First-principles data

Q: What does r²SCAN+rVV10 give for monoclinic GaAlTeSe₂ [Cc]?
A: The average volume per atom is 27 A^3/atom.

Task: estimate the r²SCAN result for TiAu6 [P21/m].
Answer: average volume per atom 17 A^3/atom